| Compound | Symmetry | Functional | Theoretical band gap [eV] |
|---|---|---|---|
| MgZrZn2 | P4/mmm | PBEsol | 0.00 |